DFT results

| Crystal | Symmetry | Theory | Result |
|---|---|---|---|
| TlScLi₂S₂Se₂ | No. 1 | HSE06 | frequency of the highest optical mode at Γ in the computed cell 349.6 cm^-1; mixing enthalpy with respect to Cc LiTlSSe and Cc LiScSSe 6.943 meV atom⁻¹ |
| Sc2NbVO7 | Cm | HSE06 | isotropic aggregate VP 7.221 km/s; transverse sound velocity vt of the polycrystalline aggregate 3.576 km/s; Debye temperature (elastic) 501.8 K |
| BaSO₄ | No. 141 | AM05 | directionally averaged hole effective mass (harmonic mean) 5.186 m_0 |
| Al₃In₂AsSb₄ | No. 160 | PET-OMAD-S (machine-learned potential) | frequency of the lowest Γ-point optical mode (negative values denote imaginary frequencies) 28.67 cm^-1 |